crystal & system & theory & remark & result \\
\hline
single Br dopant replacing a host atom 1.9 Å under the Pd(100) surface & Br moves off-site on relaxation & rev-vdW-DF2 & metastable, as the impurity lies over 1 eV lower away from the site & z(Br) − z(top atoms of clean surface) -0.70 Å; off-centre displacement of the bromine atom 1.23 Å; minimum Br–Pd interatomic distance 2.46 Å; Bader charge of the bromine atom -0.06 e; largest atomic displacement in the host lattice 0.39 Å \\
single Br dopant replacing a host atom 2.4 Å under the Al(111) surface & Br moves off-site on relaxation & rev-vdW-DF2 & a whole plane shifted sideways, so it may depend on the slab's size & z(Br) − z(top atoms of clean surface) -1.54 Å; off-centre displacement of the bromine atom 1.02 Å; minimum Br–Al interatomic distance 2.59 Å; Bader charge of the bromine atom -0.99 e; largest atomic displacement in the host lattice 1.03 Å \\
Br-doped stepped Rh(211) (one substitutional dopant in the top plane) & Br moves off-site on relaxation & rev-vdW-DF2 & - & z(Br) − z(top atoms of clean surface) 1.35 Å; off-centre displacement of the bromine atom 2.24 Å; minimum Br–Rh interatomic distance 2.50 Å; Bader charge of the bromine atom -0.28 e; largest atomic displacement in the host lattice 0.10 Å \\
substitutional Br on the Ni site 4.4 Å below the Ni-terminated δ-Ni$_{2}$Si(100) surface & axis convention b < a < c & rev-vdW-DF2 & metastable, as a structure with a displaced host atom lies over 1 eV lower & z(Br) − z(top atoms of clean surface) -3.99 Å; off-centre displacement of the bromine atom 0.46 Å; minimum Br–Ni interatomic distance 2.40 Å; minimum Br–Si interatomic distance 2.69 Å; Bader charge of the bromine atom -0.35 e; largest atomic displacement in the host lattice 0.63 Å \\